We ran DD-PBE0 on an O vacancy with one H inside, in amorphous InNbO (cation ratio In:Nb = 5:1) (remark: a learned potential made the glass; not checked against measurements; leaves out levels buried in the valence band; some of its traps are shallow in r2SCAN, and may ionise in a larger cell) and found that its standard deviation over sites of the filled Kohn-Sham defect level (charge -1) is 0.45 eV.